{"compound": "MoTa2Ti", "space_group": "F-43m", "system": "fixed TiV2Mo cell", "method": "MS0", "D(E) averaged from about 0.2 eV below to about 0.2 eV above EF [states/eV per atom]": 1.161, "⟨vF⟩ [10⁵ m/s]": 5.592}
{"compound": "Al5N3PAs", "space_group": "Imm2", "method": "revTPSS", "D(E) averaged from about 0.2 eV below to about 0.2 eV above EF [states/eV per atom]": 0.043}